CoWSi(100) (Pnma, #62), 12.0 Å film by GGA-PBEsol => workfunction 4.90 eV
1T-PtSSe, two-dimensional crystal, 1 layer by PET-OMat-S (machine-learned potential) (remark: doubtful: it includes the strain energy of another functional's geometry) => formation energy from the elements -0.37 eV/atom
In (Im-3m), (001) surface, 17.2 Å film by GGA-PBE => calculated bandgap 0.00 eV; vs experiment: bulk In (phase not stated): band gap 0 eV (a metal, no gap)
Al₂NP (R3m, #160) by PET-OMat-S (machine-learned potential) => Hill-averaged shear modulus G_H 60.15 GPa, VRH Young's modulus 152.6 GPa, c11 183.0 GPa, c12 52.02 GPa, c13 69.39 GPa, c33 261.9 GPa
α-BiLi, Ag atom occupying a Bi lattice site, 1 in 16 by r²SCAN => DOS within ~0.4 eV of E_F 0.317 states/eV per atom
GaCaGeH(112̄0) (P3m1, #156), 10.4 Å film by LAK => ionization energy 4.31 eV
CaCuO2 (P4/mmm), Sb substituting for Ca, 1 in 8 by LAK => DOS within ~0.4 eV of E_F 0.165 states/eV per atom
1T-PtSe₂, two-dimensional crystal, 3 layers by r²SCAN => electron affinity (EA) 4.73 eV
hcp Al(101̄0), 12.3 Å film by GGA-PBE (remark: doubtful: it includes the strain energy of another functional's geometry) => surface energy σ 0.81 J/m2; vs experiment: Al (Fm-3m): mean surface energy 1.08 J/m² (polycrystal)
Ge₂Hf₃SiN₈ (Pm, #6) by GGA-PBEsol (remark: doubtful) => orientationally averaged effective hole mass (harmonic average) 1.447 m_0
FeLaSi(100) (P4/nmm, #129), 12.1 Å film by MACE-MPA-0 (machine-learned potential) => surface energy σ 1.16 J/m2
ordered In₀.₇₅Ga₀.₂₅Sb (P4̄3m, #215) by revTPSS => InSb–GaSb mixing energy (F4̄3m endmembers as reference) 11.01 meV/atom
LaCaNaI₆(112̄0) (P312, #149), 15.9 Å film by GGA-PBE => electron affinity (EA) 3.88 eV
Al₂GaScLu₄O₁₂ (R3, #146) by MACE-MPA-0 (machine-learned potential) => Hill-averaged shear modulus G_H 81.01 GPa, VRH Young's modulus 211.2 GPa, c11 313.6 GPa, c12 147.3 GPa, c13 113.5 GPa, c33 252.6 GPa
TiZr₂HfSi₄ (Pm, #6) by MACE-MPA-0 (machine-learned potential) => bulk modulus B_0 153 GPa
Pd₂ZrSrSb₂ (R3m, #160), Au atom occupying a Pd lattice site (8-fold site), 25% Au by GGA-PBEsol => lattice parameter a 4.561 Å, unit-cell parameter c 24.30 Å, doped-site bond distance d_avg, averaged over the 8 nearest neighbours 2.865 Å, ΔV/V (per-atom volumes) 2.760 %
YBr (P3̄m1, #164), two-dimensional crystal, 3 layers by rVV10 => workfunction 4.75 eV
MgSiO₃(100) (C2/m, #12), 5.2 Å film by HSE06@PBE => calculated minimum vertical band gap 4.603 eV; vs experiment: bulk MgSiO3 (enstatite, Pbca): band gap 8.8 eV (300 K, normal-incidence specular reflectance)
ordered PtS₀.₅Se₁.₅ (P2/m, #10), two-dimensional crystal, 2 layers by PBE+D3(BJ) => calculated bandgap 0.00 eV
cubic BN(110), 3.8 Å film by r²SCAN => mean distance to the closest neighbouring atom 1.481 Å, film thickness measured between the outermost atomic centers 2.613 Å, separation of the closest pair of atoms 1.450 Å
CaF2-type NiSi₂, neutral Si antisite on the Ni site, 24-atom cell by optB88-vdW => DOS within ~0.4 eV of E_F 0.269 states/eV per atom
2H-InSe (P6₃/mmc, #194), Ge atom occupying an In lattice site, under -4.5% of biaxial strain in the (0001) plane, 1 in 16 by PBE+D3(BJ) => lattice parameter a 3.852 Å, unit-cell parameter c 17.24 Å, doped-site bond distance d_avg, averaged over the 4 nearest neighbours 2.601 Å, ΔV/V (per-atom volumes) -0.356 %
Ti₂ZrHf₃C₃N₃ (P31m, #157) by PET-OMAD-S (machine-learned potential) => bulk modulus B_0 228 GPa
AlGa₂InSb₄ (Pmm2, #25), neutral Al self-interstitial, under -2.25% of biaxial strain in the (100) plane ({100} on the underlying tetragonal axes), 32-atom cell by GGA-PBEsol => max. displacement of host atoms 0.192 Å